Simulation summary

| crystal | symmetry | case | method | result |
|---|---|---|---|---|
| CaLu$_{4}$Hf$_{3}$N$_{8}$ | R$\bar{3}$m | - | r2SCAN | contrast of the reflectance between polarisations at 633 nm 1 points; mean ε2 of the transitions between bands from 800 to 2500 nm 2.2; mean absorption of a small sphere in water from 700 to 1350 nm 33.9 μm² per μm³; mean absorption of a small sphere in water from 400 to 700 nm 5.8 μm² per μm³ |
| Li12MgZn12In4Ge16 | I-43m | - | r2SCAN | contrast of the reflectance between polarisations at 633 nm 0 points; redness a* less yellowness b* 2.0 |
| Cs$_{14}$Rb$_{4}$O$_{7}$ | P$\bar{3}$ | wavelength: 633, thickness: 10 | r2SCAN | contrast of the reflectance between polarisations at 633 nm 49 points |
| C$_{8}$H$_{8}$Br | C222 | - | r2SCAN | contrast of the reflectance between polarisations at 633 nm 87 points |